hydroxylated α-cristobalite SiO2(101) (single silanols, 4.9 OH/nm²), band of the antisymmetric Si-O stretch of O bonded to two Si (one mode per cell) at the reacting site before the step O-SiMe3* + HfCl4 → O-HfCl3* + SiMe3Cl (earlier: SiMe3(NMe2) binds at O-H and loses NMe2 as HNMe2), supercell cross-section 1.6 nm² / GGA-PBEsol (remark: not checked against measurements) / infrared intensity (per cell, field normal to the surface): 350 km/mol